SrPbSe₂ (space group P4/mmm, tetragonal) by PBEsol => crystallographic density D_x 6.453 g/cm³, average nearest-neighbour interatomic distance 3.075 Å, mean bond length at the Sr site for 6-fold coordination 3.077 Å, mean bond length at the Pb site for 6-fold coordination 3.077 Å
Be₂SeS (space group P-4m2, tetragonal), superlattice period 1 + 1 by PBEsol => crystallographic density D_x 3.454 g/cm³, average nearest-neighbour interatomic distance 2.140 Å, cell parameter a 3.528 Å, c 4.985 Å, mean bond length at the Se site for 4-fold coordination 2.201 Å, mean bond length at the S site for 4-fold coordination 2.120 Å
Ti₂CAs (space group R-3m, rhombohedral) by r2SCAN => atomic volume 13.4 Å3/atom
Zn₂STe (space group P3m1, trigonal) by PBE => calculated smallest valence-to-conduction band gap at the same k-point 0.222 eV